Calculated properties

- protonolysis reaction Ta(CH₃)₃ClF(g) + HF(g) → Ta(CH₃)₃F₂(g) + HCl(g): PW6B95-D3(BJ)//ωB97X-D3(BJ) (remark: the same calculation in ωB97M-V missed its lab check on activation energies) enthalpy of the singlet transition state relative to the separated reactants at 298 K 20.1 kJ/mol
- gas-phase protonolysis Ti(CH₃CH(CH₃)O)4 + HCOOH → Ti(CH₃CH(CH₃)O)3(HCOO) + CH₃CH(CH₃)OH: PBE0-D3(BJ)//ωB97X-D3(BJ) (remark: the same calculation in ωB97M-V missed its lab check on activation energies; the saddle lies below the separated products) enthalpy of the singlet transition state relative to the separated reactants at 298 K -68.7 kJ/mol
- gas-phase reaction MoCp2 + Si(OH)(NH2)3 → MoH(OSi(NH2)3)Cp2, second reactant: a molecular model of a silanol on nitride; surface modeled: silicon nitride: PW6B95-D3(BJ)//ωB97X-D3(BJ) (remark: not checked against measurements) enthalpy of the singlet transition state relative to the separated reactants at 298 K 25.3 kJ/mol
- metathesis reaction RhCl₃ + SiH(CH₃)₃ → RhHCl₂ + SiCl(CH₃)₃ in the gas phase: PBE0-D3(BJ)//ωB97X-D3(BJ) (remark: not checked against measurements; a ground state's spin is unsure) TS enthalpy relative to isolated reactants (triplet surface, T = 298 K) -96.5 kJ/mol
- the gas-phase silylation RuOF4 + SiH2Cl2 → RuO(SiHCl2)F3 + HF: PBE0-D3(BJ)//ωB97X-D3(BJ) (remark: not checked against measurements) enthalpy of the singlet transition state relative to the separated reactants at 298 K 117.7 kJ/mol
- the gas-phase oxidative addition CoH(PF3)3 + CH3CH2I → CoH(C2H5)I(PF3)3: PW6B95-D3(BJ)//ωB97X-D3(BJ) (remark: the same calculation in ωB97M-V missed its lab check on activation energies; backside and radical paths weren't searched) enthalpy of the singlet transition state relative to the separated reactants at 298 K 33.3 kJ/mol
- gas-phase ligand exchange via proton transfer Zn(C₂H₅)₂ + (CH₃)₃CNH₂ → Zn((CH₃)₃CNH)(C₂H₅) + C₂H₆: r2SCAN-D4//ωB97X-D3(BJ) (remark: the same calculation in ωB97M-V missed its lab check on activation energies) enthalpy of the singlet transition state relative to the separated reactants at 298 K 72.9 kJ/mol
- the gas-phase protolysis Al(CH3CH(CH3)O)(CH3)2 + HI → Al(CH3CH(CH3)O)(CH3)I + CH4: CCSD(T)//ωB97X-D3(BJ) (remark: the same calculation in ωB97M-V missed its lab check on activation energies; its basis overbinds saddles with such heavy atoms, so the barrier is probably too low) enthalpy of the singlet transition state relative to the separated reactants at 298 K 15.1 kJ/mol